Formula & Symmetry & System & Method & Result \\
\hline
CaPtGe & Pnma & - & r2SCAN meta-GGA & attenuation length at a wavelength of 30.4 nm from time-dependent DFT 16.0 nm; attenuation length at a wavelength of 58.4 nm from time-dependent DFT 17.9 nm; reflectance at a wavelength of 30.4 nm from time-dependent density functional theory 1.45 %; reflectance at a wavelength of 58.4 nm from time-dependent density functional theory 2.6 % \\
monoclinic AgMgInTe3 & Cm, no. 8 & temperature: 300 & Boltzmann equation in r2SCAN & average κL (r2SCAN, 300 K) 2 W/m·K; minimum principal component of κph(300 K) from the BTE at the r²SCAN level 1.84 W/m·K; ratio of maximum to minimum directional lattice thermal conductivity at 300 K from the Boltzmann transport equation with the r2SCAN functional 1.24; average phonon broadening relative to mode frequency at 300 K from the BTE with the r2SCAN functional 2.91 %; relative coherence contribution to the lattice thermal conductivity at 300 K (BTE, r2SCAN) 2.53 % \\
Nb6Ni16Si7 G phase & - & - & r2SCAN, from the optical spectrum & ωp,intra 1.78 eV \\
trigonal Sr3Fe3SbSi2O14 & P321, no. 150 & - & r2SCAN+U & V/N 13.5 Å3/atom \\